Computed values

| Crystal | Space group | System | Method | Remark | Result |
|---|---|---|---|---|---|
| cleavage of adsorbed N2H4 into 2 surface-bound NH2 fragments on the (321) surface of molybdenum already carrying 1.8 acetylacetonate groups per square nanometer | - | 1.67 nm² cell, acac: acetylacetonate | r²SCAN+rVV10//rev-vdW-DF2 | not checked against measurements; the layer has a lower arrangement that the search missed | ΔE_rxn (species adsorbed separately) -3.77 eV |
| splitting of the silicon model compound SiH(SiH3)2-SiH3 at the Si-Si bond by the OH⁻ anion in water | - | 1 explicit waters beyond the reactants, c(etchant) = 1 mol/L, associative | DLPNO-CCSD(T)/CBS//B3LYP-D4 plus ωB97M-V/SMD solvation | this method missed its lab check; with so few waters the barrier may be far off | Gibbs free energy barrier at 25 °C (largest rise from the reactants or any preceding minimum) 39.9 kJ mol⁻¹; log10 of the pseudo-first-order Eyring rate constant per bond in s⁻¹ at 25 °C and 1 mol/L etchant 5.8 |
| RhAl | Pm-3m | Pd migration by the vacancy mechanism, on Rh's site, paired with a vacancy of Rh, rich limits set by the pure elements or spontaneous vacancies, ignoring other compounds | optB86b-vdW on r²SCAN geometries | the same calculation in r2SCAN missed its lab check; an upper bound; diffusion in real samples may be far faster | activation energy of diffusion with equilibrium vacancies, Rh-rich 4.91 eV; activation energy of diffusion with equilibrium vacancies, Al-rich 3.17 eV |
| the reaction Mo((CH3)3CN)2(N(CH3)2)2(g) + 4 Si2Cl6(g) → MoSi2(s) + 6 SiCl4(g) + 2 CH3C(CH2)CH3(g) + 2 CH3NCH2(g) + 2 H2(g) + N2(g) | - | - | RPBE//rev-vdW-DF2 | this method missed its lab check, putting depositions too far uphill | reaction energy (electronic) 0.76 eV; ΔG_rxn (200 °C, each gas at 1 bar) -5.26 eV; ΔG_rxn (300 °C, each gas at 1 bar) -6.32 eV; ΔG_rxn (400 °C, each gas at 1 bar) -7.38 eV |
| oxidation of the Si–Ge bond in the SiGe cluster model SiH(GeH3)(OH)-GeH3 by ClO⁻ in water | - | oxidation by a one-step mechanism, 1 mol dm⁻³ etchant, 3 explicit water molecules added | ωB97M-V/SMD//B3LYP-D4 | this method missed its lab check; only the oxidant's O transfer was searched, and its Cl transfer may be much faster; ωB97M-V's barriers for Ge and SiGe are far above those from measured etch rates | Gibbs free energy barrier at 25 °C (largest rise from the reactants or any preceding minimum) 39.4 kJ mol⁻¹; log10 of the pseudo-first-order Eyring rate constant per bond in s⁻¹ at 25 °C and 1 mol/L etchant 5.9; Eyring log(k2/M⁻¹ s⁻¹) per bond at 25 °C and infinite dilution 5.9 |
| Mn in place of an interfacial Ru atom in the RuAl(110)/Ti(0001) coincidence cell | - | most open Ru site substituted, 1 solute/1.26 nm², supercell of 10:18 surface cells, relative rotation 5.3°, strain in Ti -2.2% and -4.2% | DFT-r2SCAN | not checked against measurements; an idealized interface, with no sites tried inside the Ti | solute segregation energy, referenced to a substitutional site in bulk RuAl (negative values favour segregation) 0.66 eV |
| single Si adatom on the Ru(10-10) surface | - | - | DFT-PBEsol | - | nearest-neighbour distance to Ru at the preferred adsorption site 2.43 Å; adsorption height at the most stable site, measured from the clean surface's topmost atom 1.31 Å; Bader charge at the preferred adsorption site 0.36 e; size of the adatom's Hirshfeld spin moment at its lowest-energy binding site 0.00 μ_B |
| hydroxylated α-cristobalite SiO2(101) (single silanols, 4.9 OH/nm²) | - | C atom (in C2H5Cl3W; bonded to 2 H, C and W) of the adsorbed product of the step O-WCl4* + BEt3 → O-WEtCl3* + BEt2Cl (earlier: WCl5 binds at O-H and loses Cl as HCl), adsorbed at an areal density of 0.61/nm² | PBEsol ΔSCF on r²SCAN+rVV10 geometries | not checked against measurements; the product may have lower forms | core-level C 1s binding-energy shift (relative to C bonded to 3 H and C in gaseous BEt3) -0.54 eV |
| the gas-phase insertion IrCl3 + SiCl2 → Ir(SiCl3)Cl2 | - | - | ωB97M-V//ωB97X-D3(BJ) | this method missed its lab check on transition metals' reaction enthalpies; strong spin-orbit coupling is left out | ΔHr(T = 298 K) -314.1 kJ mol⁻¹; reaction free energy ΔG at 100 °C and 1 bar -245.5 kJ mol⁻¹; reaction free energy ΔG at 200 °C and 1 bar -226.4 kJ mol⁻¹; reaction free energy ΔG at 300 °C and 1 bar -207.4 kJ mol⁻¹; reaction free energy ΔG at 400 °C and 1 bar -188.4 kJ mol⁻¹ |
| amorphous gallium-zinc oxide (5:1 Ga:Zn) | - | O atom (neighbours Ga at 1.84 Å (which has 4 O), Ga at 2.01 Å (4 O), Zn at 2.05 Å (5 O), Ga at 2.23 Å (5 O); 2.58 Å from the defect) at an O vacancy (charge +2; the missing O was bonded to 3 Ga; nearest metals Ga at 2.1 Å, Ga at 2.6 Å, Ga at 2.7 Å, Ga at 2.9 Å and Ga at 3.8 Å) | r²SCAN with a full core hole | such values missed their lab check; a learned potential made the glass; includes a lasting rearrangement of the glass | O K-edge onset energy relative to that of the same atom in the defect-free cell -0.53 eV; defect-induced shift of the same atom's O K-edge absorption centroid -0.39 eV |
| sphalerite zinc selenide | - | complex formed by indium on the zinc site and a vacant selenium site, charge +1, atom: Se with 3 Zn at 2.43 to 2.47 Å and 1 In at 2.84 Å, 2.8 Å from the defect | r²SCAN ΔSCF | such values missed their lab check, which had only other elements | Se 3d core-electron binding energy shift (ΔCEBE) relative to the pristine lattice 0.05 eV; initial-state contribution to the Se 3d core-level shift relative to the perfect crystal 0.14 eV; screening contribution to the Se 3d binding-energy shift with respect to the pristine crystal -0.09 eV |
| m-zirconia | - | complex formed by gallium on the zirconium site and titanium on the zirconium site, charge 0, spin 1/2, about C1 symmetry, nucleus: O with 1 Ti at 2.08 Å and 3 Zr at 2.19 to 2.38 Å, 2.47 Å from the atom with the most spin | DFT-HSE06 | a lower, rearranged state exists | ¹⁷O principal hyperfine coupling constant (smallest in magnitude) -9.51 MHz; ¹⁷O principal hyperfine coupling constant (middle by magnitude) -9.82 MHz; ¹⁷O principal hyperfine coupling constant (largest in magnitude) -46.6 MHz; core contribution to the ¹⁷O Fermi contact term 10.2 MHz |
| gaseous Hf(OMe)4(PMe3) | - | name: tetramethoxo(trimethylphosphine)hafnium | binary-encounter-Bethe (BEB) theory on Hartree-Fock orbitals with an ωB97M-V threshold | not checked against measurements | electron-impact total ionization cross section (TICS) at 10 eV 0.272 Å²; electron-impact total ionization cross section (TICS) at 12 eV 0.970 Å²; electron-impact total ionization cross section (TICS) at 15 eV 3.55 Å²; electron-impact total ionization cross section (TICS) at 20 eV 10.2 Å²; electron-impact total ionization cross section (TICS) at 30 eV 21.0 Å²; electron-impact total ionization cross section (TICS) at 50 eV 30.4 Å² |
| clean Rh(111) | - | band of the scissor of CH2 bonded to C and Zn (one mode per cell) at the reacting site after the step ZnEt2 → ZnEt* + Et*, 1.0 nm² supercell | r²SCAN+rVV10 | not checked against measurements; the product may have lower forms | infrared intensity I⊥ (per cell, field perpendicular to the surface plane) 0.4 km/mol |
| ZrF4 (β polymorph), (-111) surface | - | ligand transfer F* + SiBr4 → Br* + SiFBr3, which hands Br to a top Zr atom (originally bonded to 6 F), surface unit cell of 1.80 nm² | transition-state theory on ωB97M-V//r²SCAN+rVV10 | r2SCAN+rVV10 missed its lab check on barriers | log10 of the rate per vacant site in s⁻¹ for barrier crossing from the gas phase, 1 Torr and 150 °C -6.2; log10 of the rate per vacant site in s⁻¹ for barrier crossing from the gas phase, 1 Torr and 250 °C -5.1; log10 of the rate per vacant site in s⁻¹ for barrier crossing from the gas phase, 1 Torr and 350 °C -4.3; lg(k/s⁻¹) at 150 °C, reactant already adsorbed -0.1; lg(k/s⁻¹) at 250 °C, reactant already adsorbed 2.1; lg(k/s⁻¹) at 350 °C, reactant already adsorbed 3.6 |
| amorphous Si2N2O with 1.7 NH2, 3.4 OH and 3.4 NH per nm² | - | reaction NH2* + MeOH → OMe* + NH3 (surface group's replacement), 1.18 nm² surface cell | r²SCAN+rVV10 | its edge-sharing tetrahedra may be unusually reactive; one patch of a glass that a learned potential made | ZPE contribution to ΔE_rxn (separated products relative to separated reactants) -0.02 eV |